GW (G0W0 from PBE) predicts that rhombohedral NbKO$_3$ (space group R3m) has a calculated bandgap energy of 3.8 eV.
DFT-PBE predicts that a nanosheet of ordered W$_{0.25}$Mo$_{0.75}$S$_2$ (+4.5% uniaxial strain along a shortest lattice vector) has a calculated bandgap energy of 1.3 eV.